Calculated properties

| Crystal | Symmetry | Theory | Result |
|---|---|---|---|
| Na3CoO2 | P42/mnm | r2SCAN | one-dimensional r.m.s. amplitude of vibration of sodium atoms at 298 K 0.148 Å; one-dimensional r.m.s. amplitude of vibration of cobalt atoms at 298 K 0.106 Å; one-dimensional r.m.s. amplitude of vibration of oxygen atoms at 298 K 0.115 Å |
| Ba2MgBiAs | Cmc21 | r2SCAN+rVV10 | one-dimensional r.m.s. amplitude of vibration of barium atoms at 298 K 0.114 Å; one-dimensional r.m.s. amplitude of vibration of magnesium atoms at 298 K 0.116 Å; one-dimensional r.m.s. amplitude of vibration of bismuth atoms at 298 K 0.105 Å; one-dimensional r.m.s. amplitude of vibration of arsenic atoms at 298 K 0.109 Å |